Calculated properties

A pair made of F replacing O and Sc replacing Hf in monoclinic hafnia (charge -1, spin 1/2, on the O site with 3 Hf at a mean 2.08 Å, about C1 symmetry, nucleus: O with 4 Hf at 2.12 to 2.28 Å, 2.13 Å from the atom with the most spin) was studied in DD-PBE0 on HSE06 geometries, where its ¹⁷O Fermi contact term equals -4.15 MHz, its ¹⁷O anisotropic hfi parameter (A∥ − a)/2 equals -7.06 MHz, its electric quadrupole interaction constant eQV_zz/h of O-17 equals 0.38 MHz and its ∫(ρ↑ − ρ↓) dV over the atom's Voronoi cell equals 0.089 electrons.
Vanadium (V, which isn't a vacancy) on Zr's site in monoclinic ZrO2 (P21/c) (charge -2, spin 3/2, about C1 symmetry, nucleus: O with 2 Zr at 1.99 to 2.08 Å and 1 V at 2.17 Å, 2.17 Å from the atom with the most spin) was studied in PBEsol on HSE06 geometries, where its ¹⁷O Fermi contact term equals 3.12 MHz, its ¹⁷O anisotropic hfi parameter (A∥ − a)/2 equals -0.28 MHz, its electric quadrupole interaction constant eQV_zz/h of O-17 equals -1.21 MHz and its ∫(ρ↑ − ρ↓) dV over the atom's Voronoi cell equals 0.030 electrons.
Within DD-PBE0 on HSE06 geometries, a pair made of Li replacing Ga and an O vacancy in β-gallium(III) oxide (C2/m) (charge -1, spin 1/2, on the O site with 3 Ga at a mean 1.91 Å and the Ga site with 6 O at a mean 2.00 Å, about C1 symmetry, nucleus: O with 3 Ga at 1.83 to 1.95 Å, 3.26 Å from the atom with the most spin) (remark: this charge is never the stable one) is found to have a ¹⁷O Fermi contact term of -12.3 MHz, a ¹⁷O anisotropic hfi parameter (A∥ − a)/2 of -2.28 MHz, an electric quadrupole interaction constant eQV_zz/h of O-17 of 5.05 MHz and a ∫(ρ↑ − ρ↓) dV over the atom's Voronoi cell of 0.025 electrons.
Within PBEsol on HSE06 geometries, a pair made of Y replacing Hf and H at an interstitial site in HZO (HfZrO4) (Pc) (polar orthorhombic phase, Hf and Zr in alternate (001) planes, charge +1, spin 1/2, about C1 symmetry, nucleus: O with 2 Zr at 2.06 to 2.36 Å, 1 Hf at 2.16 Å and 1 O at 2.34 Å, 2.34 Å from the atom with the most spin) is found to have a ¹⁷O Fermi contact term of -25.4 MHz, a ¹⁷O anisotropic hfi parameter (A∥ − a)/2 of -49.9 MHz, an electric quadrupole interaction constant eQV_zz/h of O-17 of -4.72 MHz and a ∫(ρ↑ − ρ↓) dV over the atom's Voronoi cell of 0.325 electrons.
A pair made of Ag replacing Zn and Li at an interstitial site in zinc oxide (ZnO) (charge +1, spin 1/2, about Cs symmetry, nucleus: O with 1 Li at 1.83 Å, 3 Zn at 1.98 to 2.03 Å and 1 Ag at 2.38 Å, 2.38 Å from the atom with the most spin, mean of 2 alike) was studied in r2SCAN on HSE06 geometries (remark: in a test radical the isotropic part was over 25% off the all-electron value), where its ¹⁷O Fermi contact term equals -18.2 MHz and its ¹⁷O anisotropic hfi parameter (A∥ − a)/2 equals -13.0 MHz.
Within DD-PBE0 on HSE06 geometries, Ru at an interstitial site in alpha-aluminum oxide (charge -1, spin 1/2, about C1 symmetry, nucleus: O with 3 Al at 1.83 to 1.93 Å and 1 Ru at 2.25 Å, 2.25 Å from the atom with the most spin) (remark: this charge is never the stable one) is found to have a ¹⁷O Fermi contact term of -58.9 MHz, a ¹⁷O anisotropic hfi parameter (A∥ − a)/2 of -13.0 MHz, an electric quadrupole interaction constant eQV_zz/h of O-17 of 1.88 MHz and a ∫(ρ↑ − ρ↓) dV over the atom's Voronoi cell of 0.073 electrons.
Within HSE06, a pair made of Al replacing La and Sr replacing La in A-type lanthana (charge 0, spin 1/2, about C1 symmetry, nucleus: O with 1 Al at 1.79 Å and 3 La at 2.49 to 3.24 Å, 2.74 Å from the atom with the most spin) (remark: a lower, rearranged state exists) is found to have a ¹⁷O Fermi contact term of -17.8 MHz, a ¹⁷O anisotropic hfi parameter (A∥ − a)/2 of -18.8 MHz, an electric quadrupole interaction constant eQV_zz/h of O-17 of 2.09 MHz, an asymmetry parameter of the electric-field-gradient (EFG) tensor of 0.46, a ∫(ρ↑ − ρ↓) dV over the atom's Voronoi cell of 0.111 electrons and a s-orbital spin population in the atom's PAW sphere of 0.003 electrons.
Within r2SCAN on HSE06 geometries, Os replacing Ti in antiferrodistortive STO (charge -1, spin 1/2, about C4h symmetry, nucleus: O with 2 Ti at 1.93 to 1.99 Å and 2 Sr at 2.68 to 2.69 Å, 4.46 Å from the atom with the most spin, mean of 4 alike) (remark: some of the distortion may be the host's own; in a test radical the isotropic part was over 25% off the all-electron value) is found to have a ¹⁷O Fermi contact term of -0.82 MHz and a ¹⁷O anisotropic hfi parameter (A∥ − a)/2 of -0.72 MHz.
Hg replacing Ti in rutile (titanium dioxide) (charge -1, spin 1/2, about Ci symmetry, nucleus: O with 2 Ti at 1.89 to 1.90 Å and 1 Hg at 2.11 Å, 2.11 Å from the atom with the most spin, mean of 2 alike) was studied in DD-PBE0 on HSE06 geometries (remark: this charge is never the stable one), where its ¹⁷O Fermi contact term equals -36.0 MHz, its ¹⁷O anisotropic hfi parameter (A∥ − a)/2 equals -12.4 MHz, its electric quadrupole interaction constant eQV_zz/h of O-17 equals -4.54 MHz and its ∫(ρ↑ − ρ↓) dV over the atom's Voronoi cell equals 0.077 electrons.
Ge on Y's site next to interstitial H in cubic Y2O3 (Ia-3) (charge -1, spin 1/2, on the Y site with 6 O at a mean 2.28 Å, about C1 symmetry, nucleus: O with 3 Y at 2.17 to 2.24 Å, 3.18 Å from the atom with the most spin) was studied in r2SCAN on HSE06 geometries (remark: this charge is never the stable one; in a test radical the isotropic part was over 25% off the all-electron value), where its ¹⁷O Fermi contact term equals -11.1 MHz and its ¹⁷O anisotropic hfi parameter (A∥ − a)/2 equals -3.00 MHz.
A pair made of F replacing O and Y replacing Hf in hafnium silicate (HfSiO4) (I41/amd) (charge -1, spin 1/2, about Cs symmetry, nucleus: O with 1 Si at 1.64 Å and 2 Hf at 2.08 to 2.28 Å, 1.64 Å from the atom with the most spin, mean of 2 alike) was studied in DD-PBE0 on HSE06 geometries (remark: this charge is never the stable one), where its ¹⁷O Fermi contact term equals -57.9 MHz, its ¹⁷O anisotropic hfi parameter (A∥ − a)/2 equals -8.65 MHz, its electric quadrupole interaction constant eQV_zz/h of O-17 equals 3.13 MHz and its ∫(ρ↑ − ρ↓) dV over the atom's Voronoi cell equals 0.061 electrons.